Task: estimate the r2SCAN on HSE06 geometries result for strontium replacing hafnium paired with an oxygen vacancy defect (Sr_Hf–Vac_O) in ferroelectric orthorhombic HfO2 (charge +1, spin 1/2, on the O site with 3 Hf at a mean 2.10 Å, about C1 symmetry, nucleus: Hf with 7 O at 2.07 to 2.23 Å, 2.07 Å from the atom with the most spin) (remark: this charge is never the stable one; the electron may be partly the host's own; the isotropic part lacks core polarization).
Answer: isotropic ¹⁷⁷Hf hyperfine coupling a -12.7 MHz and axial ¹⁷⁷Hf hyperfine coupling b (A∥ = a + 2b) -0.63 MHz